Calculated properties

Au5CuSn6 [C2/m, monoclinic], cadmium incorporated on the gold sublattice (Cd_Au) (site 1 of 3), 1 in 15 by PBE+D3 (remark: doubtful: it includes the strain energy of another functional's geometry) => substitution energy E_sub 0.37 eV
Fe5PtNi4 [P4/mmm], Mn substituting for Fe (site 2 of 3), 20% Mn by DFT (PBEsol) => electronic DOS in a window of about ±0.4 eV centered on the Fermi energy 0.917 states/eV per atom, spin polarisation near the Fermi level -26.36 %, total magnetic moment per cell 16.59 Bohr magnetons, largest atomic spin magnetic moment 2.941 Bohr magnetons
Mg2Zn3O5 [C2/m], (100) surface, 13.6 Å film by DFT (PBE) => mean nearest-neighbour (NN) spacing 2.084 Å, slab thickness d between the centres of the outermost atoms 12.90 Å, minimum interatomic distance 2.016 Å
Cu2Sb-type MnAlGe [P4/nmm], (100) surface, 3.8 Å film by DFT-LDA (remark: doubtful: it includes the strain energy of another functional's geometry) => surface energy σ 1.73 J m⁻²
ordered Mg0.5Zn0.5Se, (11-20) surface slab, about 8 Å thick, with Te for the outermost Se by PBE+U => CBM depth below vacuum 3.50 eV
B31 NiSi, (001) surface plane, 11.3 Å film by DFT (PBE) => WF 4.46 eV; vs measured: NiSi (Pnma): work function 4.84 eV
BiSbSeTe2 [R3m, rhombohedral], atomically thin sheet, 1 layer by RPBE+D3 => computed bandgap energy 0.84 eV
NbVC [P3m1, trigonal], (11-20) surface plane, 4.5 Å film by WC (remark: doubtful: it includes the strain energy of another functional's geometry) => surface energy σ 3.44 J m⁻²